Computed values

According to r²SCAN, Al2AsBP2 (P3m1, no. 156) has a m_e* of 0.18 m0.
According to MACE-MPA-0 (machine-learned potential), Ag2CoW (Cmcm, no. 63) has an enthalpy of formation of 0.61 eV/atom.
According to HSE06+D3, CO (Pnma, no. 62) (at a pressure of 0.5 GPa) has a lattice parameter along the a axis of 7.387 Å, a unit cell dimension b of 5.591 Å, a unit-cell edge length c of 3.825 Å, a mass density of 1.177 g cm⁻³, a mean nearest-neighbour distance of 1.131 Å and a shortest O–neighbor distance in the first coordination shell of 1.131 Å. In experiments on CO (solid) at ambient pressure, the density is 929 kg/m³ (65 K).
At the EAM (force field) level, Mo3Ta (Fm-3m, no. 225) shows a longitudinal acoustic velocity (polycrystalline average) of 5.763 km s⁻¹, a polycrystalline transverse sound velocity of 2.995 km s⁻¹ and a Debye temperature from elastic constants of 395.2 K.
At the N12-SX level, AgCs3H4 (Imm2, no. 44) shows a calculated band gap of 2.97 eV.
At the GGA-PBEsol level, C2MoZr2 (P-6m2, no. 187) shows a cell volume per atom of 14.1 Å^3/atom.
According to MS2, an atomically thin sheet of S2Se2TaTi (remark: doubtful) has a work function Φ of 5.81 eV.
According to PET-OMat-S (machine-learned potential), Na2AuBi3ZrS8 (C2/m) has a minimum optical phonon frequency ω_min at the Γ point (imaginary modes negative) of 25.89 cm^-1.
According to OFR2, Hf5C4S (R-3m) (remark: doubtful: it includes the strain energy of another functional's geometry) has an enthalpy of formation of -1.25 eV/atom.
According to HSE12, CoTi4Zn3 (P4/mmm, no. 123) has a density of states N(E) averaged over approximately E_F ± 0.2 eV of 0.372 states/eV per atom.
According to PET-OMat-S (machine-learned potential), GaNiSc (P-62m, no. 189) has an enthalpy of formation of -0.67 eV/atom.
According to r²SCAN, Mg6PtRh2 (P-3m1, no. 164) ((0001) plane strained biaxially by -2%) has a R at 589 nm of 56.82 %, a n(589 nm) of 2.219, an optical constant k at λ = 589 nm of 3.193, a n(193 nm) of 1.002 and an optical constant k at λ = 193 nm of 1.662.
According to GGA-PBEsol, PbY2Zn2 (P4/mbm, no. 127) has an incompressibility of 69 GPa.
At the GGA-PBEsol level, MgO10P2V2 (C2/m, no. 12) ([010] axis strained uniaxially by -1%) shows a calculated band gap of 0.56 eV.
At the GGA-PBEsol level, MnPd9Ta2 (P4/mmm, no. 123) shows a polycrystalline transverse sound velocity of 2.737 km s⁻¹ and a Debye temperature from elastic constants of 370.8 K.
According to GGA-PBEsol, In3NP2 (P3m1) has a second-order elastic constant C44 of 28.05 GPa, a ν (Hill average) of 0.323, an empirical Vickers hardness estimate of 4.686 GPa, a longitudinal acoustic velocity (polycrystalline average) of 4.725 km s⁻¹, a polycrystalline transverse sound velocity of 2.417 km s⁻¹ and a Debye temperature from elastic constants of 288.1 K.